DFT results

| crystal | symmetry | case | theory | remark | result |
|---|---|---|---|---|---|
| Zr3V3C2N4 | P3m1 | - | MACE-MPA-0 (machine-learned potential) | - | minimum optical phonon frequency ω$_{min}$ at the Γ point (imaginary modes negative) 80.72 cm-1 |
| GaAl$_5$PAs$_5$ | P3m1 | ε$_{biax}$ = +2.4% in the (0001) plane | r²SCAN | without LO-TO splitting | maximum zone-center phonon frequency (no LO-TO splitting) 435 cm-1 |
| ScCu$_2$InO$_4$ | P$\bar{3}$m1 | - | GGA-PBEsol | - | formation energy -1.78 eV atom⁻¹ |
| ZrMoN | P4/nmm | under uniaxial strain of -1% in the [110] direction | r²SCAN | - | lattice parameter a 3.204 angstrom; length of lattice vector c 7.827 angstrom; calculated density 8.317 g/cm3; mean NN distance 2.221 angstrom; distance from molybdenum to the closest atom in its first coordination shell 2.202 angstrom; largest Mo–ligand distance in the first coordination shell 2.202 angstrom |